Calculated properties

Within LAK ΔSCF on r²SCAN geometries, a metal with a share of the trapped electrons at interstitial H (charge -1; with two electrons trapped on metals) in low-density amorphous InGaZnO4 (4.75 g/cm³) (remark: not checked against measurements; a learned potential made the glass; some sites may ionize in a larger cell; some sites aren't minima in HSE06; some sites include a lasting rearrangement of the glass; most sites are probably less stable than at charge +1) is found to have a 1-sigma scatter of the Zn 2p core-electron binding energy shift (ΔCEBE) across 8 sites where the atom concerned is zinc of 0.22 eV.
A metal with a share of the trapped electrons at interstitial H (charge -1; with two electrons trapped on metals) in amorphous In-Ga-Zn oxide (In:Ga:Zn = 1:1:4) was studied in HSE06 ΔSCF on r²SCAN geometries (remark: not checked against measurements; a learned potential made the glass; most sites may ionize in a larger cell; most sites include a lasting rearrangement of the glass; most sites are probably less stable than at charge +1), where its 1-sigma scatter of the Zn 2p core-electron binding energy shift (ΔCEBE) across 15 sites where the atom concerned is zinc equals 0.28 eV.
The metal atom (of those within 4 Å) whose 1s level changes most at an O vacancy (charge +2) in amorphous multicomponent oxide with In, Ga and Zn cations in a mole ratio of 3:1:2 was studied in HSE06 ΔSCF on r²SCAN geometries (remark: not checked against measurements; a learned potential made the glass; some sites include a lasting rearrangement of the glass), where its 1-sigma scatter of the Zn 2p core-electron binding energy shift (ΔCEBE) across 12 sites where the atom concerned is zinc equals 0.30 eV.